Computed values

At the harmonic transition-state theory on rev-vdW-DF2 level, the reaction Ni(EtCp)2* → Ni(EtCp)* + (EtCp)* on Ni/Si-terminated NiSi(111) precovered with 3.9 CH3 per nm² (1.54 nm² cell) (remark: this method missed its lab check on clean surfaces' barriers; a lower path may have been missed; any barrier to entering the layer is left out; DFT didn't follow the whole path; may be too fast, as any rise to the separated fragments isn't counted) shows a log10 of the reactive sticking probability at 300 °C, assuming no blocking by the layer of -5.0. According to harmonic transition-state theory on optB88-vdW//rev-vdW-DF2, the splitting of surface-bound HCOOH into surface-bound CHOH and one O adatom on Ru(10-15) with C6H5C2H5 preadsorbed at an areal density of 1.8 nm⁻² (1.69 nm² cell, PhEt: ethylbenzene) (remark: the same calculation in rev-vdW-DF2 missed its lab check on clean surfaces' barriers; any barrier to entering the layer is left out) has a log10 of the reactive sticking probability at 300 °C, assuming no blocking by the layer of -0.2.